When an ordered alloy with Ga on 1 of 16 Cu sites in Cu (Fm-3m, No. 225) (Cu15Ga (neutral, Im-3m), loaded in tension along [110] with the transverse and shear stresses relaxed) is calculated with r²SCAN, the strain energy (at 8.1% tensile strain) is 20.2 meV/atom, the strain energy (at 8.8% tensile strain) is 22.2 meV/atom and the strain energy (at 10% tensile strain) is 26.0 meV/atom.
We ran r²SCAN on CdTe (F-43m, No. 216) (compressed along the [100] axis, cell otherwise free to relax) and found that its strain energy (at 12% compressive strain) is 31.1 meV/atom, its strain energy (at 14% compressive strain) is 40.9 meV/atom, its strain energy (at 16% compressive strain) is 51.5 meV/atom, its strain energy (at 18% compressive strain) is 63.0 meV/atom, its strain energy (at 20% compressive strain) is 75.1 meV/atom and its strain energy (at 22% compressive strain) is 88.0 meV/atom.
We ran r²SCAN on TiB2 (P6/mmm, No. 191) (AlB2 structure, under uniaxial tensile stress along [2-1-10]) and found that its strain energy (at 1% tensile strain) is 1.7 meV/atom, its strain energy (at 2.5% tensile strain) is 10.4 meV/atom, its strain energy (at 5% tensile strain) is 39.6 meV/atom, its strain energy (at 7.5% tensile strain) is 84.9 meV/atom, its strain energy (at 10% tensile strain) is 143.9 meV/atom and its strain energy (at 12.5% tensile strain) is 214.0 meV/atom.
When LiF (Fm-3m) (in tension along [111], other stresses relaxed) is calculated with r²SCAN (remark: past the first instability in r2SCAN), the strain energy (at 32.5% tensile strain) is 324.7 meV/atom, the strain energy (at 35% tensile strain) is 369.0 meV/atom, the strain energy (at 37.5% tensile strain) is 415.1 meV/atom, the strain energy (at 40% tensile strain) is 462.8 meV/atom, the strain energy (at 42.5% tensile strain) is 511.7 meV/atom and the strain energy (at 45% tensile strain) is 561.7 meV/atom.
We ran r²SCAN on NiSi (Pnma, No. 62) (structure type MnP, lattice parameters b < a < c, loaded normal to (010) under uniaxial strain conditions, zero lateral strain) (remark: past the first instability in r2SCAN) and found that its strain energy (at 15% tensile strain) is 172.4 meV/atom, its strain energy (at 18% tensile strain) is 236.7 meV/atom, its strain energy (at 21% tensile strain) is 306.4 meV/atom, its strain energy (at 24% tensile strain) is 379.9 meV/atom, its strain energy (at 27% tensile strain) is 456.0 meV/atom and its strain energy (at 30% tensile strain) is 534.6 meV/atom.